formula & symmetry & case & functional & density of states within about 0.4 eV of the Fermi level [states/eV per atom] \\
\hline
NbPtGe & P2_1/m, monoclinic & - & HSE03 & 0.397 \\
TiV5 & P2/m & - & WC & 1.629 \\
Ti4Co7Ge6 & Im-3m & Ga substituting for Co (6-fold site), 1 in 14 & r2SCAN meta-GGA & 0.856 \\
La4Ni3Bi8 & P-4m2, tetragonal & Pb substituting for Bi (site 2 of 4), on 1 of 16 sublattice sites & r2SCAN+rVV10+SOC & 0.666 \\